First-principles data

| compound | case | theory | remark | result |
|---|---|---|---|---|
| gas-phase reaction ZrI4 → ZrI3 + I | - | CCSD(T)//PBE0-D3(BJ) | not checked against measurements | ΔH_rxn at 298 K 330.3 kJ/mol |
| gas-phase reaction V(OiPr)4 → VH(OiPr)3 + Me2CO | - | ωB97M(2)//PBE0-D3(BJ) | not checked against measurements | heat of reaction at 298 K (ΔH, negative if exothermic) 191.3 kJ/mol |
| the gas-phase reaction Ru(dmpd)2 → Ru(CH3C(CH2)CHC(CH2)CH2) + Hdmpd | Hdmpd: 2,4-dimethyl-1,3-pentadiene, dmpd: 2,4-dimethylpentadienyl | CCSD(T)//PBE0-D3(BJ) | not checked against measurements | ΔH_rxn at 298 K 422.3 kJ/mol |
| gas-phase reaction Al(CH3)3 + SiH3OSiOSiH3 → Al(Si(CH3)(OSiH3)2)(CH3)2 | second reactant: a molecular model of a twofold Si, which is a silylene; surface modeled: silica | r²SCAN-D4//ωB97X-D3(BJ) | not checked against measurements; the new group bends back onto the metal, which a surface may not allow | heat of reaction ΔH at 298 K -150.8 kJ/mol |
| TiBr4 + Si2H6 → TiHBr3 + SiH3SiH2Br (gas-phase ligand exchange) | - | PW6B95-D3(BJ)//ωB97X-D3(BJ) | not checked against measurements | heat of reaction ΔH at 298 K 93.2 kJ/mol |
| TaF5 + Si2H6 → TaHF4 + SiH3SiH2F (gas-phase ligand exchange) | - | PBE0-D3(BJ)//ωB97X-D3(BJ) | not checked against measurements | heat of reaction ΔH at 298 K 57.4 kJ/mol |
| gas-phase addition pathway from CrO2Cl2 + NH3 to CrO(NH2)(OH)Cl2 | - | ωB97M-V//ωB97X-D3(BJ) | not checked against measurements; a species has a lower, rearranged form | heat of reaction ΔH at 298 K 86.9 kJ/mol; Gibbs free energy change for the reaction at 100 °C and 1 bar 140.0 kJ/mol; Gibbs free energy change for the reaction at 200 °C and 1 bar 154.2 kJ/mol; Gibbs free energy change for the reaction at 300 °C and 1 bar 168.1 kJ/mol; Gibbs free energy change for the reaction at 400 °C and 1 bar 181.8 kJ/mol |
| gas-phase reaction of ScCl3 with (CH3)3CNH2 to form Sc((CH3)3CNH)Cl2 by proton transfer and HCl elimination | - | PW6B95-D3(BJ)//ωB97X-D3(BJ) | the same calculation in ωB97M-V missed its lab check on transition metals' reaction enthalpies | heat of reaction ΔH at 298 K 85.2 kJ/mol |
| gas-phase reaction Al(C2H5)2(hfac) → Al(C2H5)(hfac) + C2H5 | hfac: hexafluoroacetylacetonate | rev-vdW-DF2//PBE0-D3(BJ) | not checked against measurements | ΔH_rxn at 298 K 227.3 kJ/mol |
| gas-phase reaction MoOCl4 + SiH(OSiH3)3 → MoH(OSi(OSiH3)3)Cl4 | second reactant: a molecular model of a hydride; surface modeled: silica | PBE0-D3(BJ)//ωB97X-D3(BJ) (ωB97X-V for some structures) | not checked against measurements; a species has a lower, rearranged form | heat of reaction ΔH at 298 K -44.3 kJ/mol |
| gas-phase reaction Ru(acac)3 → Ru(acac)2(CH3) + CH3C(O)CHCO | acac: acetylacetonate | r²SCAN+rVV10//PBE0-D3(BJ) | not checked against measurements | ΔH_rxn at 298 K 244.8 kJ/mol |
| the gas-phase oxidative addition Ru(PhEt) + HI → RuH(PhEt)I | PhEt: ethylbenzene | ωB97M-V//ωB97X-D3(BJ) (ωB97X-V for some structures) | this method missed its lab check on transition metals' reaction enthalpies | heat of reaction ΔH at 298 K -261.5 kJ/mol; Gibbs free energy change for the reaction at 100 °C and 1 bar -200.8 kJ/mol; Gibbs free energy change for the reaction at 200 °C and 1 bar -183.9 kJ/mol; Gibbs free energy change for the reaction at 300 °C and 1 bar -166.9 kJ/mol; Gibbs free energy change for the reaction at 400 °C and 1 bar -149.9 kJ/mol |
| Al(CH3)3 + SiHCl3 → Al(SiCl3)(CH3)2 + CH4 (silylation, gas phase) | - | PW6B95-D3(BJ)//ωB97X-D3(BJ) | not checked against measurements | heat of reaction ΔH at 298 K -23.2 kJ/mol |
| the gas-phase silylation MoOCl4 + Si2H6 → MoO(SiH3)Cl3 + SiH3Cl | - | PBE0-D3(BJ)//ωB97X-D3(BJ) | not checked against measurements | heat of reaction ΔH at 298 K -54.8 kJ/mol |
| the gas-phase reaction HN(CH3)2 → CH3NHCH2 + H | - | r²SCAN+rVV10//PBE0-D3(BJ) | not checked against measurements | ΔH_rxn at 298 K 364.4 kJ/mol |
| the gas-phase reaction WCp2H2 + H2 → WCpH3 + CpH | - | ωB97M(2)//PBE0-D3(BJ) | not checked against measurements; far from the other functionals; a ground state's spin is unsure | heat of reaction at 298 K (ΔH, negative if exothermic) 373.9 kJ/mol |
| GaF3 + AlH3 → GaHF2 + AlH2F (gas-phase ligand exchange) | - | CCSD(T)//ωB97X-D3(BJ) | not checked against measurements | heat of reaction ΔH at 298 K -136.0 kJ/mol |
| the gas-phase reaction Si(NMe2)3(O2CH) → SiH(NMe2)3 + CO2 | - | PBE0-D3(BJ) | not checked against measurements | heat of reaction at 298 K (ΔH, negative if exothermic) 90.4 kJ/mol; reaction entropy at a temperature of 298 K and a pressure of 1 bar 144 J/(mol K) |
| gas-phase reaction AlH2(dmap) → AlH(dmap) + H | dmap: 1-dimethylamino-2-propoxide | rev-vdW-DF2//PBE0-D3(BJ) | not checked against measurements | ΔH_rxn at 298 K 359.5 kJ/mol |
| gas-phase reaction WBr4 → WBr3 + Br | - | rev-vdW-DF2//PBE0-D3(BJ) | not checked against measurements | ΔH_rxn at 298 K 331.8 kJ/mol |
| gas-phase reaction IrCp(C2H4)2 + NH3 → Ir(NH2)(C2H4)2 + CpH | - | CCSD(T)//PBE0-D3(BJ) | not checked against measurements | heat of reaction at 298 K (ΔH, negative if exothermic) 221.4 kJ/mol |
| gas-phase reaction SiH2Br2 → SiHBr + HBr | - | ωB97M-V//PBE0-D3(BJ) in PySCF | not checked against measurements | ΔH_rxn at 298 K 263.8 kJ/mol |
| the gas-phase reaction Sc(acac)3 → Sc(CH3C(O)CHCO)(acac)2 + CH3 | acac: acetylacetonate | r²SCAN+rVV10//PBE0-D3(BJ) | not checked against measurements | ΔH_rxn at 298 K 355.5 kJ/mol |
| gas-phase reaction Zr(CH3O)(MeCp)2(CH3) → Zr(MeCp)2(CH3) + CH3O | - | r²SCAN-D4//PBE0-D3(BJ) | not checked against measurements | ΔH_rxn at 298 K 406.6 kJ/mol |